DFT results

We ran r2SCAN+rVV10 on the reaction GaCl3(g) + NH2* → NH(GaCl2)* + HCl(g) (exchange with a surface group; the two bonds swap partners) at a surface Ga atom on otherwise clean GaN(10$\bar{1}$0) surface (a neighbouring N bears H, 1.32 nm² cell) (remark: the saddle covers only part of the step) and found that its transition-state Bader charge of the reacting N atom is -1.35 e, its transition-state Bader charge of the reacting H atom is 0.49 e, its transition-state Bader charge of the reacting Ga atom is 1.66 e and its transition-state Bader charge of the reacting Cl atom is -0.78 e.